Computed values

diamond cubic elemental silicon (Fd3̄m), nearest-neighbor Niᵢ–Zn_Si pair, charge -1, spin 1/2, about Cs symmetry
functional: DFT-HSE06
total spin population on the Ni atoms: 0.39 electrons
total spin population on the Si atoms: 0.52 electrons
total spin population on the Zn atoms: 0.09 electrons

rutile titania (P4₂/mnm), Ni_Ti, charge +2, spin 1, about Cs symmetry
functional: DFT-HSE06
remark: a lower, rearranged state exists; the ground state is unsure
total spin population on the Ni atoms: -0.04 electrons
total spin population on the O atoms: 2.13 electrons
total spin population on the Ti atoms: -0.09 electrons